formula & system & functional & remark & reverse barrier from the adsorbed products [eV] \\
\hline
Ru(0001) with a terrace I density of 1.0 per nm² & etch step *RuI + *I → RuI2(g) (the Ru is an adatom, and takes I from the terrace), 1.01 nm² cell & r2SCAN+rVV10 & not checked against measurements & 0.03 \\